DFT results

[rev-vdW-DF2//r²SCAN+rVV10] XeF2/a-SiO2 (dried surface, strained exposed Si, 1.4 free OH nm⁻²), coverage 0.69 per nm², reacted: split into XeF (on O) and F (on Si), 1 Xe-F bond opened (remark: the same calculation in r2SCAN+rVV10 missed its lab check; one small patch, and a learned potential made the glass; the surface is metastable, as it has a lower form; other products may be lower): reactive adsorption energy from the gas (negative if exothermic) = -2.98 eV
[rev-vdW-DF2] GaEt3 adsorbed on Ir(111), with a quarter layer of O in fcc hollows (2×2), coverage 0.98 per nm², reacted: split into GaC2H5 (on Ir and O), C2H5 (on O) and C2H5 (on Ir), 2 Ga-C bonds opened (remark: not checked against measurements; other products may be lower): reactive adsorption energy from the gas (negative if exothermic) = -3.53 eV
[ωB97M-V//r²SCAN+rVV10] acetone adsorbed on hydroxylated anatase TiO2(001), with 4.7 terminal OH per nm², coverage 0.78 per nm², reacted: C3H7O2 (with OH from the surface, on Ti) (remark: not checked against measurements; the real surface's reconstruction is left out; other products may be lower): reactive adsorption energy from the gas (negative if exothermic) = -0.88 eV
[rev-vdW-DF2//r²SCAN+rVV10] NO adsorbed on Si(100)-(2×1), with one OH and one H on each dimer, and every OH on the same side of the row, coverage 0.85 per nm², reacted: its N on 2 Si, its O on 1 Si, inserted into a surface bond, and in the surface 2 Si-Si bonds opened (remark: not checked against measurements; other products may be lower): reactive adsorption energy from the gas (negative if exothermic) = -1.73 eV
[ωB97M-V//r²SCAN+rVV10] WF6 adsorbed on hydroxylated β-Ga2O3(010), with 5.8 terminal OH and 5.8 bridging OH per nm², coverage 0.73 per nm², reacted: WOF6 (with O from the surface, on Ga) (remark: not checked against measurements; other products may be lower): reactive adsorption energy from the gas (negative if exothermic) = -1.79 eV
[r²SCAN+rVV10] EtSH adsorbed on hydroxylated monoclinic ZrO2(-111), with 4.5 bridging OH per nm², coverage 0.75 per nm², reacted: split into C2H5S (on Zr) and H (on O), 1 S-H bond opened (remark: not checked against measurements; other products may be lower): reactive adsorption energy from the gas (negative if exothermic) = -1.35 eV
[RPBE-D3//r²SCAN+rVV10] H2S adsorbed on bare amorphous InGaZnO4, coverage 0.86 per nm², reacted: split into SH (on Zn) and H (on O), 1 S-H bond opened (remark: not checked against measurements; one small patch, and a learned potential made the glass; other products may be lower): reactive adsorption energy from the gas (negative if exothermic) = -1.78 eV
[rev-vdW-DF2//r²SCAN+rVV10] MeSO3H adsorbed on hydroxylated α-Al2O3(0001), with 15.3 bridging OH per nm², coverage 0.73 per nm², reacted: split into CH3SO3 (unbound) and H (on O), 1 O-H bond opened (remark: not checked against measurements; other products may be lower): reactive adsorption energy from the gas (negative if exothermic) = -1.42 eV
[ωB97M-V//r²SCAN+rVV10] InMe3 adsorbed on Si0.5Ge0.5(100)-(2×1), with one H on each dimer atom, coverage 0.82 per nm², reacted: split into InCH3 (on Ge) and 2 × CH3 (on Si), 2 In-C bonds opened (remark: not checked against measurements; one random arrangement of the alloy; other products may be lower): reactive adsorption energy from the gas (negative if exothermic) = -0.95 eV
[RPBE-D3//r²SCAN+rVV10] InMe3 adsorbed on Ge(100)-(2×1), with one OH and one H on each dimer, and every OH on the same side of the row, coverage 0.78 per nm², reacted: split into InC2H6 (on O) and CH3 (on Ge), 1 In-C bond opened (remark: not checked against measurements; other products may be lower): reactive adsorption energy from the gas (negative if exothermic) = -1.19 eV
[rev-vdW-DF2] SiH3(NEt2) adsorbed on Ru(0001), with a quarter layer of O in hcp hollows (2×2), coverage 0.99 per nm², reacted: split into SiC4H11N (on O and Ru) and 2 × H (on Ru), 2 Si-H bonds opened (remark: not checked against measurements; other products may be lower): reactive adsorption energy from the gas (negative if exothermic) = -3.07 eV
[vdW-DF2] BuSH adsorbed on bare Co(0001), coverage 1.19 per nm², reacted: split into C4H9S (on Co) and H (on Co), 1 S-H bond opened (remark: the same calculation in r2SCAN+rVV10 missed its lab check; other products may be lower): reactive adsorption energy from the gas (negative if exothermic) = -1.48 eV
[r²SCAN+rVV10] Mo(NtBu)2(NMe2)2 adsorbed on bare Mo(110), coverage 0.65 per nm², reacted: split into MoC10H24N3 (on Mo) and C2H6N (on Mo), 1 Mo-N bond opened (remark: this method missed its lab check; other products may be lower): reactive adsorption energy from the gas (negative if exothermic) = -5.98 eV
[HSE06-D3//r²SCAN+rVV10] AlCl3 adsorbed on fluorinated wurtzite ZnO(0001), with 5.6 bridging F per nm², coverage 0.92 per nm², reacted: split into AlCl2 (on F and Zn) and Cl (on Zn), 1 Al-Cl bond opened (remark: not checked against measurements; the slab has an unscreened polarization field; counts from the monomer, though the vapour can be largely dimers; other products may be lower): reactive adsorption energy from the gas (negative if exothermic) = -4.30 eV
[RPBE-D3//r²SCAN+rVV10] O3 on an aminated monoclinic HfO2(001) slab with 3.8 bridging NH2 and 3.8 bridging OH per nm², coverage 0.95 per nm², reacted: split into O2H (with H from the surface, on Hf) and NOH2 (with NH2 from the surface, unbound), 1 O-O bond opened (remark: not checked against measurements; the surface is metastable, as it has a lower form; other products may be lower): reactive adsorption energy from the gas (negative if exothermic) = -1.24 eV
[rev-vdW-DF2] SF6 on the unpassivated, Ti-terminated (111) surface of TiN, coverage 1.08 per nm², reacted: split into SF (on Ti) and 5 × F (on Ti), 5 S-F bonds opened (remark: the same calculation in r2SCAN+rVV10 missed its lab check; other products may be lower): reactive adsorption energy from the gas (negative if exothermic) = -19.84 eV